Calculated properties

polar orthorhombic (Pca21) HfO2 with Gd on 6.25% of the cation sites and compensating vacancies on 1.56% of the O sites ((001) film, biaxial strain ε = +3%, one quasi-random cation arrangement in a Hf30Gd2O63 cell) was studied in r2SCAN+rVV10, where its mean Bader net atomic charge on gadolinium equals 2.21 e, its mean Bader net atomic charge on hafnium equals 2.73 e and its mean Bader net atomic charge on oxygen equals -1.37 e.
Within r2SCAN+rVV10, polar orthorhombic (Pca21) Hf0.5Zr0.5O2 with Gd on 6.25% of the cation sites and compensating vacancies on 1.56% of the O sites (clamped to the polar phase's (111) plane at -1% biaxial strain, in its own lowest orientation, one quasi-random Hf15Zr15Gd2O63 cell) is found to have a mean Bader net atomic charge on gadolinium of 2.19 e, a mean Bader net atomic charge on hafnium of 2.73 e, a mean Bader net atomic charge on zirconium of 2.68 e and a mean Bader net atomic charge on oxygen of -1.36 e.
Within r2SCAN+rVV10, tetragonal P42/nmc ZrO2 with Gd substituting 6.25% of the cation sites and charge-compensating vacancies on 1.56% of the O sites (in-plane lattice fixed to the polar phase's (001) plane at +3% biaxial strain, most stable orientation of this phase, one Zr30Gd2O63 special quasirandom structure) (remark: the tetragonal cell is distorted, and is tetragonal only on average) is found to have a mean Bader net atomic charge on gadolinium of 2.23 e, a mean Bader net atomic charge on zirconium of 2.68 e and a mean Bader net atomic charge on oxygen of -1.35 e.
Within r2SCAN+rVV10, P21/c ZrO2 with 12.5% of the cations replaced by Gd, charge-balanced by O vacancies at 3.12% site concentration (in-plane lattice fixed to the polar phase's (001) plane at -2% biaxial strain, most stable orientation of this phase, one Zr28Gd4O62 special quasirandom structure) is found to have a mean Bader net atomic charge on gadolinium of 2.19 e, a mean Bader net atomic charge on zirconium of 2.67 e and a mean Bader net atomic charge on oxygen of -1.35 e.
Within r2SCAN+rVV10, Hf0.5Zr0.5O2 in the antipolar Pbca structure, dual-substituted on the cation sublattice with 12.5% Gd and 12.5% Ta (zero pressure, one Hf12Zr12Gd4Ta4O64 SQS) is found to have a mean Bader net atomic charge on gadolinium of 2.20 e, a mean Bader net atomic charge on hafnium of 2.73 e, a mean Bader net atomic charge on zirconium of 2.69 e, a mean Bader net atomic charge on tantalum of 3.03 e and a mean Bader net atomic charge on oxygen of -1.34 e.
Within r2SCAN+rVV10, t-Hf0.5Zr0.5O2 (space group P42/nmc) co-doped with 6.25% Gd and 6.25% Ga on cation sites plus 3.12% compensating V_O per O site (zero pressure, one Hf14Zr14Gd2Ga2O62 SQS) is found to have a mean Bader net atomic charge on gadolinium of 2.23 e, a mean Bader net atomic charge on hafnium of 2.73 e, a mean Bader net atomic charge on zirconium of 2.69 e, a mean Bader net atomic charge on gallium of 1.99 e and a mean Bader net atomic charge on oxygen of -1.36 e.